Compound; Space group; Case; Theory; Result
trigonal Cd2ZnSeTe2; P3m1, #156; biaxially strained by +0.8% in the (10-10) plane; PET-OMAD-S (machine-learned potential); "energy difference ΔE with respect to the unstrained lattice 0.859 meV/atom; average in-plane normal stress (+ tensile, − compressive) 0.566 GPa"
orthorhombic LuTiNbAl; Pmm2, #25; -; PET-MAD-S 1.6 (machine-learned potential); lowest optical phonon frequency at Γ (imaginary shown as negative) 76.70 cm-1
Fe2Co2PdNi3; Pmm2; -; EAM (force field); volume 11.7 Å3/atom
tetragonal K2TaSbO6; P4/mmm, #123; -; MACE-MPA-0 (machine-learned potential); "VRH shear modulus G 109.7 GPa; isotropic Young's modulus in the Voigt–Reuss–Hill (VRH) scheme 266.9 GPa"